Compound, Space group, Case, Functional, Remark, Result
half-Heusler TiPtGe, F-43m, under 6 GPa, r2SCAN-L, -, volume 17.1 Å^3/atom
Ba8P4SO, C2/m, -, r2SCAN meta-GGA, doubtful, electron band mass 0.67 m₀
SrCaAlTaO6, F-43m, -, BLYP, -, electron band mass 0.80 m₀
CuAl4, R-3m, on the lattice of AgAl4, r2SCAN meta-GGA, -, electronic DOS in a window of about ±0.2 eV centered on the Fermi energy 0.384 states/eV per atom; direction-averaged Drude plasma frequency 8.812 eV; Drude ħω_p (ab-plane component) 9.080 eV; Drude ħω_p (c-axis component) 8.251 eV; ρ0λ averaged over transport directions 7.929 10⁻¹⁶ Ω m²; ρλ figure of merit for basal-plane transport 7.416 10⁻¹⁶ Ω m²
LuScAl4S8, C2/m, -, r2SCAN meta-GGA, -, formation energy -1.44 eV per atom
CuAu2, C2/m, -, SevenNet-l3i5 (machine-learned potential), without LO-TO splitting, highest phonon wavenumber at q = 0 (without LO–TO splitting) 159 1/cm
CsTlBa2Br6, R3, -, r2SCAN-L, -, computed band gap 4.56 eV
SiSe2, Pa-3, -, MACE-MPA-0 (machine-learned potential), -, lowest q = 0 optical phonon frequency ν_opt (minus sign if imaginary) 51.37 1/cm
In2TeSe, P-6m2, -, PET-OMAD-S+D3(BJ) (machine-learned potential), -, elastic tensor component C44 14.24 GPa; VRH Poisson's ratio 0.278
Sc2SSe2, Immm, -, TASK, -, computed direct band gap 1.794 eV
Zn6Se2TeS3, P1, -, PBEsol+D3(BJ), doubtful: it includes the strain energy of another functional's geometry, formation energy -0.56 eV per atom
Sr2LuPO6, Fm-3m, -, SevenNet-0 (machine-learned potential), -, formation energy -2.85 eV per atom